First-principles data

Crystal  Space group  Functional  Average Bi-site bond length (6 nearest neighbors) [angstrom]
BiAs3Te6  P21/m  r²SCAN  3.130